Relaxed structures from a DFT study of the recoil ejection of Cl from the surface of chlorinated rutile TiO2(110), with 2.6 terminal Cl and 2.6 bridging Cl per nm²

They can include metastable forms, forms that only their symmetry keeps from distorting, and reference structures, such as a clean host or a free molecule. Many lattices were held, and may come from another functional. Learned potentials proposed many of the starting structures, and made any amorphous part.

A slab (6 Cl, 12 H, 75 O and 36 Ti atoms), relaxed in r2SCAN with the first 54 atoms held:
129
Lattice="10.9719 0 0 3.3121 10.4601 0 0 0 25.3" pbc="T T F"
H 0.694 0.504 2
H 3.074 2.247 2
H 5.455 3.991 2
H 7.835 5.734 2
H 10.216 7.477 2
H 12.597 9.221 2
H 6.2 1.511 2.433
O 2.484 1.582 2.391
O 4.865 3.325 2.391
H 8.581 3.255 2.433
H 10.962 4.998 2.433
O 7.245 5.068 2.391
H 2.371 6.741 2.433
O 9.626 6.812 2.391
H 4.751 8.485 2.433
O 12.007 8.555 2.391
H 7.132 10.228 2.433
O 3.415 10.299 2.391
O 6.676 0.872 3.001
O 9.057 2.615 3.001
O 11.438 4.358 3.001
O 2.846 6.102 3.001
O 5.227 7.845 3.001
O 7.608 9.588 3.001
Ti 0 0 4.27
Ti 5.486 0 4.27
O 9.032 0.152 4.27
O 4.321 1.591 4.27
Ti 2.381 1.743 4.27
Ti 7.867 1.743 4.27
O 11.413 1.895 4.27
O 6.701 3.335 4.27
Ti 4.761 3.487 4.27
Ti 10.247 3.487 4.27
O 2.822 3.639 4.27
O 9.082 5.078 4.27
Ti 1.656 5.23 4.27
Ti 7.142 5.23 4.27
O 5.202 5.382 4.27
O 11.463 6.821 4.27
Ti 4.037 6.973 4.27
Ti 9.523 6.973 4.27
O 7.583 7.125 4.27
O 2.871 8.565 4.27
Ti 6.417 8.717 4.27
Ti 11.903 8.717 4.27
O 9.963 8.869 4.27
O 5.252 10.308 4.27
O 6.676 0.872 5.538
O 9.057 2.615 5.538
O 11.438 4.358 5.538
O 2.846 6.102 5.538
O 5.227 7.845 5.538
O 7.608 9.588 5.538
O 0.037 0.007 6.277
O 2.417 1.747 6.315
O 4.76 3.455 6.31
O 7.16 5.219 6.287
O 9.544 6.97 6.293
O 11.907 8.702 6.282
Ti 13.114 9.579 7.374
O 8.631 0.71 7.536
Ti 1.295 0.929 7.512
Ti 5.915 4.305 7.463
O 4.805 5.948 7.545
Ti 8.358 6.117 7.507
O 11.899 6.248 7.549
O 3.297 7.994 7.543
Ti 7.609 9.595 7.537
Ti 6.703 0.842 7.568
O 4.766 1.011 7.586
O 10.999 2.451 7.555
Ti 9.072 2.627 7.554
O 7.138 2.75 7.557
O 2.42 4.202 7.563
Ti 11.47 4.344 7.608
O 9.505 4.491 7.552
Ti 2.869 6.096 7.565
O 7.179 7.688 7.551
Ti 10.671 7.771 7.604
O 9.565 9.435 7.554
O 5.684 9.732 7.557
Ti 5.238 7.833 7.67
Ti 3.605 2.62 7.757
O 7.171 5.213 8.798
O 9.535 6.96 8.833
O 11.928 8.731 8.816
O 14.27 10.436 8.798
O 2.384 1.718 8.88
O 4.804 3.505 8.871
O 11.455 4.364 9.523
O 2.859 6.111 9.523
O 7.608 9.567 9.526
O 6.72 0.869 9.594
O 9.062 2.588 9.584
O 5.22 7.842 9.57
Ti 7.172 5.219 10.578
Ti 11.885 8.739 10.61
Ti 3.331 10.447 10.576
Ti 7.886 1.755 10.721
O 5.27 5.404 10.845
Ti 6.479 8.724 10.845
O 9.056 0.137 10.943
O 4.346 1.606 10.914
O 11.403 1.856 10.86
O 6.749 3.345 10.893
O 2.848 3.596 10.902
Ti 10.393 3.569 10.892
O 9.084 5.079 10.884
Ti 3.935 6.906 10.862
O 11.482 6.874 10.918
O 7.584 7.082 10.881
O 2.851 8.587 10.942
O 9.991 8.864 10.876
O 5.214 10.268 10.858
Ti 8.687 10.411 10.903
Ti 1.69 5.233 10.981
Ti 2.381 1.718 11.083
Ti 4.776 3.529 11.076
Ti 9.548 6.964 11.117
O 7.586 9.565 12.032
O 11.474 4.37 12.069
O 2.871 6.082 12.065
Cl 6.675 0.78 12.687
Cl 9.109 2.652 12.684
Cl 5.243 7.827 12.707
Cl 2.253 1.603 13.291
Cl 4.877 3.686 13.286
Cl 9.501 6.987 13.329
